Simulation summary

Compound; Space group; System; Functional; Remark; Result
TaWCo6; P-6m2; -3% uniaxial strain along [0001]; MS2; -; density of states within about 0.2 eV of the Fermi energy 0.812 states/eV per atom
orthorhombic HfTa2Nb2C5; No. 44; +3% biaxial strain in the (001) plane; DFT (r2SCAN); -; density of states within about 0.2 eV of the Fermi energy 0.296 states/eV per atom
trigonal HfVCN; No. 156; -; rev-vdW-DF2; doubtful; density of states within about 0.2 eV of the Fermi energy 0.173 states/eV per atom
Ru9Rh; P-6m2; +2.4% biaxial strain in the (0001) plane; DFT (r2SCAN); -; "density of states within about 0.2 eV of the Fermi energy 0.879 states/eV per atom; strain energy 29.49 meV atom⁻¹; mean in-plane normal stress in the tension-positive convention 14.18 GPa"
tetragonal Sr2TaHfO6; No. 123; at 5 GPa; DFT-PBEsol; -; density of states within about 0.2 eV of the Fermi energy 0.215 states/eV per atom
HfZrSe4; -; free-standing 2D crystal, on the lattice of HfZrS4; DFT-PBEsol; -; density of states within about 0.2 eV of the Fermi energy 0.131 states/eV per atom
NbVC; P3m1; +4.5% biaxial strain in the (11-20) plane; DFT (r2SCAN); -; density of states within about 0.2 eV of the Fermi energy 0.387 states/eV per atom
VTaO4; Cmmm; +0.5% biaxial strain in the (100) plane; DFT-PBE; -; "density of states within about 0.2 eV of the Fermi energy 0.532 states/eV per atom; degree of spin polarisation around E_F 96.18 %; max. atomic spin moment m_s 1.770 μB; strain energy 0.774 meV atom⁻¹; mean in-plane normal stress in the tension-positive convention 2.259 GPa"
trigonal VWSSe3; No. 156; on the lattice of NbWSSe3; DFT-PBEsol; -; "density of states within about 0.2 eV of the Fermi energy 0.344 states/eV per atom; degree of spin polarisation around E_F -49.42 %; max. atomic spin moment m_s 0.724 μB"
B2 LaMg; No. 221; -; DFT (r2SCAN); -; "density of states within about 0.2 eV of the Fermi energy 1.023 states/eV per atom; ⟨v_F⟩ 3.446 10⁵ m/s"
EuPd2; Fd-3m; -; r2SCAN+rVV10; doubtful; "density of states within about 0.2 eV of the Fermi energy 1.102 states/eV per atom; degree of spin polarisation around E_F 74.03 %"
orthorhombic TaWRu2; No. 47; at 10 GPa; AM05; -; "density of states within about 0.2 eV of the Fermi energy 1.009 states/eV per atom; ⟨v_F⟩ 4.419 10⁵ m/s"
VTaTe4; P2/m; -; DFT-PBEsol; -; "density of states within about 0.2 eV of the Fermi energy 0.594 states/eV per atom; degree of spin polarisation around E_F 10.31 %; max. atomic spin moment m_s 1.200 μB"
A7 antimony; -; at 4 GPa; DFT-PBEsol; doubtful; "density of states within about 0.2 eV of the Fermi energy 0.153 states/eV per atom; ⟨v_F⟩ 6.437 10⁵ m/s"
rhombohedral InCu3O2; No. 166; -; DFT (LDA); -; density of states within about 0.2 eV of the Fermi energy 0.087 states/eV per atom
tetragonal InGaScSb3; No. 107; -; DFT-PBE; -; density of states within about 0.2 eV of the Fermi energy 0.475 states/eV per atom
cubic LaLi; No. 221; -; DFT-PBE; -; "density of states within about 0.2 eV of the Fermi energy 1.583 states/eV per atom; ⟨v_F⟩ 3.590 10⁵ m/s"
cubic Ta (tantalum metal); No. 229; -; revPBE; -; "density of states within about 0.2 eV of the Fermi energy 1.367 states/eV per atom; ⟨v_F⟩ 5.758 10⁵ m/s"
tetragonal CuBiOTe; No. 129; -; RPBE; -; density of states within about 0.2 eV of the Fermi energy 0.078 states/eV per atom
LaTe3; Cmcm; +1% uniaxial strain along [010]; DFT (LDA); -; "density of states within about 0.2 eV of the Fermi energy 0.263 states/eV per atom; strain energy 0.433 meV atom⁻¹; uniaxial normal stress (compression negative) 0.453 GPa"
GeSSe; P3m1; +2% uniaxial strain along [11-20], other dimensions held; DFT (LDA); -; "density of states within about 0.2 eV of the Fermi energy 0.213 states/eV per atom; strain energy 3.192 meV atom⁻¹; uniaxial normal stress (compression negative) 2.499 GPa"
tetragonal Fe4RhCo3; No. 123; at 3 GPa; DFT-PBEsol; -; "density of states within about 0.2 eV of the Fermi energy 0.819 states/eV per atom; degree of spin polarisation around E_F -60.86 %; max. atomic spin moment m_s 2.805 μB"
cubic TiIn; No. 221; on the lattice of HfIn; AM05; -; "density of states within about 0.2 eV of the Fermi energy 1.538 states/eV per atom; degree of spin polarisation around E_F 16.93 %; max. atomic spin moment m_s 0.422 μB"
hexagonal YNbSe2Te2; No. 187; at 6 GPa; r2SCAN+D3(BJ); -; density of states within about 0.2 eV of the Fermi energy 0.863 states/eV per atom